Crystal  Symmetry  Case  Functional  Remark  Highest optical phonon frequency at Γ [1/cm]
ordered PbS$_{0.5}$Se$_{0.5}$  P4/nmm  strained +1.5% in shear between [100] and [001]  rVV10  without LO-TO splitting  177
C15 ScAl$_2$  Fd-3m  at 5 GPa  DFT-PBE  without LO-TO splitting  508
Cs$_2$InScH$_6$  Fm-3m  -  MACE-MPA-0 (machine-learned potential)  without LO-TO splitting  1147
GaBP$_2$  R3m  +1.6% (0001) biaxial strain, out-of-plane dimension fixed  PET-OMat-S (machine-learned potential)  without LO-TO splitting  703
NiCdIn$_8$  C222  -  PET-OMat-S (machine-learned potential)  without LO-TO splitting  170
Ca$_2$Sc$_2$CAs$_2$  P-6m2  uniaxial strain ε = +3.6% along [0001]  PET-MAD-S 1.6 (machine-learned potential)  without LO-TO splitting  397
ordered Al$_{0.5}$Ga$_{0.5}$  P4/mmm  at 4 GPa  DFT-PBE  without LO-TO splitting  262
WAl  P-6m2  constrained to the TiAl lattice  DFT-PBE  without LO-TO splitting  305
tetragonal GaGeInSe₄  I4̄m2  -  MACE-MPA-0 (machine-learned potential)  without LO-TO splitting  214
Ge$_2$Si  P-3m1  -  PET-OMAD-S (machine-learned potential)  without LO-TO splitting  393
WSSe  -  two-dimensional crystal, uniaxial ΔL/L$_0$ = +1% along the in-plane direction orthogonal to a shortest lattice vector  GFN1-xTB (tight binding)  without LO-TO splitting  410
MgMn2Se4  Fd-3m  -  SevenNet-0 (machine-learned potential)  without LO-TO splitting  246